Computed values

Crystal & Case & Method & Remark & Result \\
\hline
Si(100)-(2×1):H with one H per dimer atom & reaction Si-H* + Si3H8 → Si-SiH3* + SiH3(SiH3), 1.18 nm² surface unit cell & ωB97M-V//r2SCAN+rVV10 & r2SCAN+rVV10 missed its lab check on barriers & activation energy from the adsorbed state 2.67 eV; TS energy relative to separated reactants 2.05 eV \\
amorphous SiO2 surface bearing 4.1 Si-CH3 groups per square nanometer & etch step (*O)3Si(CH3) + HF(g) + HF(g) → (*O)2SiF(CH3) + *OH + HF(g) (HF breaking the Si-O back bond, with a second HF as the proton's relay), Si site with initial Si-O bond lengths of 1.62, 1.64 and 1.67 Å and Si-C of 1.85 Å, cleavage of the 1.62 Å bond, 1.45 nm² surface cell & HSE06-D3(BJ)//r2SCAN+rVV10 with a ωB97M-V cluster correction & r2SCAN+rVV10 missed its lab check on barriers; may include the release of crowding strain; one patch of a glass that a learned potential made; one site of one small amorphous model & activation barrier relative to the adsorbed reactants 0.87 eV; barrier height relative to the separated reactants 0.05 eV; backward activation energy Ea,b (adsorbed products as reference) 0.50 eV \\